When copper substituted for tantalum at the (11-21) twin boundary in WC-structured TaN (one solute per 0.66 nm² of GB, occupying the most loosely packed Ta site) is calculated with r2SCAN (remark: not checked against measurements), the segregation energy from a substitutional site in bulk TaN (negative if bound) is -1.50 eV.